First-principles data

| formula | space group | case | functional | remark | result |
|---|---|---|---|---|---|
| monoclinic hafnium dioxide | P21/c, No. 14 | Nb_Hf-Si_Hf associate, charge -1, spin 1, about C1 symmetry, nucleus: O with 1 Si at 1.86 Å, 2 Hf at 2.23 to 2.36 Å and 1 Nb at 2.24 Å, 2.24 Å from the atom with the most spin | DD-PBE0 on HSE06 geometries | - | ¹⁷O isotropic hyperfine coupling constant -1.37 MHz; uniaxial hyperfine constant b of the oxygen-17 nucleus (A∥ = a + 2b) 1.39 MHz; e²qQ/h for ¹⁷O -4.06 MHz; atomic spin population (Voronoi partitioning) 0.048 electrons |
| bare Cu(111) | - | N atom (bonded to 2 C and Hf, and to Cu of the surface; one of 2 alike) of intact adsorbed Hf(NEtMe)4, coverage 0.67 per nm² | RPBE ΔSCF on r2SCAN+rVV10 geometries | not checked against measurements | core-level N 1s binding-energy shift (relative to N bonded to 2 C and Hf in gaseous Hf(NEtMe)4, after adding the adsorbate-free surface's work function) 0.06 eV |
| monoclinic ZrO2 | P21/c | C on O's site next to Ta on Zr's site, charge -1, on the O site with 4 Zr at 2.15 to 2.27 Å, atom: Ta with 1 C at 1.98 Å and 6 O at 2.01 to 2.27 Å, part of the defect | r²SCAN | - | ground-state Bader charge of Ta 2.67 e |
| amorphous In2O3 with an O vacancy | - | simulation cell of 180 atoms, sample ID 2 | DD-PBE0 | a learned potential made the glass; not checked against measurements; corrected for the glass's own relaxation | long-range migration barrier from the lowest-energy site, charge state +2 1.34 eV |
| gaseous Zr(NMe2)2 | - | name: bis(dimethylamido)zirconium | CCSD(T)//ωB97X-D3(BJ) | not checked against measurements | negative-ion vertical detachment energy 0.64 eV |
| amorphous GeS2 network | - | reaction S-S + HBr → S-Br + H-S of one molecule with one S-S bond, at one 2.06 Å bond picked for a low transition state, with the attacked S bonded to 1 S and 1 Ge, and the leaving S to 2 S at an angle of 107° to the bond | PBE0-D3(BJ) on r2SCAN+rVV10 geometries | a learned potential made the glass; the highest of 3 saddles; a higher saddle may lie on the way | theoretical Eg (Γ point, TS) 3.16 eV |
| a-GaZnO (Ga:Zn = 2:1) | - | Zn atom (bonded to 4 O; 3.99 Å from the defect) at interstitial H (charge -1; as H on metal; nearest metals Zn at 1.7 Å, Ga at 1.7 Å, Ga at 3.2 Å, Ga at 3.3 Å and Ga at 3.4 Å) | r²SCAN | not checked against measurements; a learned potential made the glass; usually not the lowest form at this charge; includes a lasting rearrangement of the glass; without the cell's charged background, about 0.2 eV higher per unit of positive charge; with the core hole its sign may differ | Zn 1s XPS binding energy shift (initial-state approximation) referenced to the mean of all Zn sites in the defect-free film -0.04 eV; Zn 1s BE shift (initial state only, same atom, defective minus pristine) -0.10 eV |
| one adsorbed Pt atom on an Au(111) substrate | - | - | transition-state theory on PBEsol with r2SCAN+rVV10's prefactor | the same calculation in r2SCAN+rVV10 missed its lab check on barriers; only a scale, as the barrier is under 3 kT | surface-diffusion hop rate per path, lowest-barrier direction, 400 °C 1.1e+11 s⁻¹ |
| interstitial H near the interface of HfO2 on In-terminated InAs(001) | - | 2.1 Å into the InAs from interface 1, the upper cation-terminated (001) face of InAs against HfO2, bonded to 1 As at charge +1, bonded to 1 In at charge -1 | HSE06 | one site in one model; this method missed its lab check | effective correlation energy U for defect charge q = 0 -0.31 eV |
| stepped Pt(100) surface with a single Cu adatom at a close-packed step | - | - | transition-state theory on r2SCAN+rVV10 | this method missed its lab check on barriers; the program warned about an electronic state | single-path rate of adatom descent at the step via the hopping mechanism at 25 °C 0.0021 s⁻¹; single-path rate of adatom descent at the step via the hopping mechanism at 100 °C 2.4 s⁻¹; single-path rate of adatom descent at the step via the hopping mechanism at 250 °C 7700 s⁻¹; single-path rate of adatom descent at the step via the hopping mechanism at 400 °C 670000 s⁻¹ |
| B on Ta's site in amorphous Ta50N32O18 | - | mean over sites | RPBE on r2SCAN geometries | not checked against measurements; a learned potential made the glass | E_sub with μ_B and μ_Ta set to the bulk elements 1.02 eV |
| a-GaZnO (Ga:Zn = 5:1) | - | O atom (bonded to 3 Ga; to 2 Ga and 1 Zn without the defect; 2.55 Å from the defect) at interstitial H (charge -1; as H on metal; nearest metals Ga at 1.6 Å, Ga at 2.1 Å, Ga at 2.5 Å, Ga at 3.0 Å and Ga at 3.7 Å) | r²SCAN | not checked against measurements; a learned potential made the glass; usually not the lowest form at this charge; includes a lasting rearrangement of the glass; without the cell's charged background, about 0.2 eV higher per unit of positive charge; with the core hole its sign may differ | O 1s XPS binding energy shift (initial-state approximation) referenced to the mean of all O sites in the defect-free film -0.02 eV; O 1s BE shift (initial state only, same atom, defective minus pristine) 0.02 eV |
| SiO2 on Si(110) | - | interstitial H (charge -1; 2.6 Å into the Si from the interface; nearest its centre are H at 0.0 Å, Si at 1.7 Å and Si at 2.4 Å) in a stack | PBEsol on HSE06 geometries | atoms' shifts narrowly missed their lab check; one small model of the interface | defect-induced Si 2p BE shift in the initial-state approximation (one atom, 4.2 Å from the defect center) -0.36 eV; defect-induced Si 2p BE shift in the initial-state approximation (one atom, 4.3 Å from the defect center) -0.38 eV; defect-induced Si 2p BE shift in the initial-state approximation (one atom, 4.4 Å from the defect center) -0.31 eV |
| Zr(CH3)2Cp2 adsorbed on Si-terminated ZrSi2(021) (axes c < a < b) | - | - | detailed balance with unit sticking on r2SCAN+rVV10//rev-vdW-DF2 | the same calculation in rev-vdW-DF2 missed its lab check on binding energies | lg(k_des/s⁻¹) at T = 200 °C 4.3; lg(k_des/s⁻¹) at T = 300 °C 6.7; lg(k_des/s⁻¹) at T = 400 °C 8.4 |
| transition state for N diffusion into Al/Ir-terminated IrAl(110) | - | Γ_N = 5.9 nm⁻² (3 atoms per cell), only the most weakly bound adatom displaced, between the most stable site 0–2.15 Å deep and the most stable site 2.15–4.3 Å deep | rev-vdW-DF2 | the layer reconstructs the surface, and other reconstructions may be lower | N z-coordinate relative to the top atoms of the clean slab (positive towards vacuum) -3.89 Å; shortest N–Al distance 1.84 Å; shortest N–Ir distance 1.93 Å; r(N···N) to the closest other N in the layer 5.36 Å; AIM atomic charge q_N -1.66 e |
| CoCl2 (10-14) with one CoCl2 unit added | - | reaction Co(N2H4)2* + 2 Cl* → CoCl2(N2H4)2(g) at the added Co atom (originally bonded to 4 Cl), in-plane supercell area: 1.49 nm2 | ωB97M-V//r2SCAN+rVV10 | not checked against measurements; another spin state is close in energy | energy cost of releasing the etch product from the surface into the gas phase 2.65 eV |
| H out-diffusion at the Pd(111) surface | - | re-emergence of the weakest-bound H (10.1 nm⁻², 6/cell) from the most stable site up to 2.15 Å under the surface to the most stable surface site, other adatoms remaining on top, no tunneling | RPBE + harmonic transition-state theory on rescaled rev-vdW-DF2 geometries and vibrations | not checked against measurements | lg(k/s⁻¹) at 200 °C 11.8; lg(k/s⁻¹) at 300 °C 11.9; lg(k/s⁻¹) at 400 °C 12.0 |
| BAs | F-43m | interstitial Be at the B core of the 90° Shockley partial, Burgers vector 1/6⟨112⟩, line along ⟨110⟩, glide plane (111), core structure: glide set, with the double-period reconstruction, one defect per 13.5 Å of line | dielectric-dependent r2SCAN hybrid on r2SCAN geometries | the same calculation in r2SCAN missed its lab check in Si; includes the potential of a charged line, which depends on the cell | binding energy to the dislocation in charge state +2 (positive = attractive) 1.75 eV |
| TiSi2(001) (Strukturbericht C54, clean surface) | - | N atom (bonded to 2 C and Ta) of intact adsorbed Ta(NtBu)(NEt2)3, surface concentration Γ = 0.64 nm⁻² | r2SCAN+rVV10 | the thin slab distorts; the surface is metastable, as it has a lower form; partly dissociated, with a bond stretched by over 18%; at best metastable, as a reacted form is lower; a bond of the surface opens | bond length d(N-C) 1.47 Å; bond length d(N-Ta) 2.04 Å; vertical distance above the highest heavy atom of the adsorbate-free surface 4.1 Å |
| bilayer of GaSe-type GaInS2 (S-In-Ga-S from the bottom) on SnS2 in AbC AbbA stacking | - | sites labeled bottom to top, uppercase for anions and lowercase for cations, strained to the same lattice parameter | LDA | not checked against measurements | theoretical E_gap 1.12 eV |
| splitting of surface-bound SiHCl3 into adsorbed SiCl3 and one hydrogen adatom on the silicon-terminated (112) face of tetragonal WSi2 precovered with 8.0 chlorine atoms per square nanometer | - | periodic surface cell of 1.24 square nanometres | harmonic transition-state theory on r2SCAN+rVV10//rev-vdW-DF2 | the same calculation in rev-vdW-DF2 missed its lab check on clean surfaces' barriers; the surface itself rearranges; the layer rearranges into a lower form than its reference; counts from the reactant's rearranged layer; the top may be too high, as its layer is in a higher form than the reactant's; may include a further rebuilding of the surface; may be too fast, as any rise to the separated fragments isn't counted | log10 k_fwd (s⁻¹) at 200 °C -18.6; log10 k_fwd (s⁻¹) at 300 °C -13.3; log10 k_fwd (s⁻¹) at 400 °C -9.5 |
| ditantalum carbide (Ta2C) | P-3m1, No. 164 | Ca diffusing by the vacancy mechanism, substitutional on the Ta site, paired with a Ta vacancy, chemical potentials limited by the elemental phases or spontaneous vacancy formation, competing compounds neglected | r²SCAN | this method missed its lab check; diffusion in real samples may be far faster | diffusion activation energy at the equilibrium vacancy concentration under Ta-rich conditions 8.40 eV; diffusion activation energy at the equilibrium vacancy concentration under C-rich conditions 7.30 eV |
| amorphous multicomponent oxide with In, Ga and Zn cations in a mole ratio of 1:3:6 | - | O atom (bonded to 2 Ga and 1 Zn; 3.13 Å from the defect) at an O vacancy holding one H (charge -1; as H on metal; the missing O was bonded to 1 Ga and 3 Zn; nearest metals Zn at 1.7 Å, Ga at 1.8 Å, Zn at 2.1 Å, Zn at 2.1 Å and Ga at 3.4 Å) | HSE06 on r2SCAN geometries | such values missed their lab check; a learned potential made the glass; it may ionize in a larger cell; metals trap two of the electrons, and in HSE06 such forms are almost never as stable as charge +1 | C_Q(¹⁷O) 5.21 MHz |
| zinc-blende InP | F-43m | P on In's site next to interstitial H, charge +1, C3v symmetry, local vibrational mode: the highest of 9 found about its light atoms, mainly a stretch of P-H | r²SCAN | further local modes may be missing | harmonic vibrational frequency 2335 cm⁻¹; harmonic vibrational frequency (64-site supercell, single k-point) 2324 cm⁻¹; wavenumber ν̃ in the harmonic approximation for ²H on the defect's H site 1674 cm⁻¹ |